formula	system	method	remark	non-radiative hole-capture barrier by Marcus theory, starting from charge state -2 [eV]
monoclinic hafnium oxide	defect pair of an Al-for-Hf substitution and H in an interstitial position, total spin moment of 1 μB in the -1 charge state and 0 μB in the -2 charge state, with a metastable structure in the -1 charge state	r2SCAN	one charge is never the lowest (negative U); it has rearranged away from the named sites; one vibration describes it poorly; the host also self-traps holes; such barriers missed their lab check, and real ones can be far lower	0.02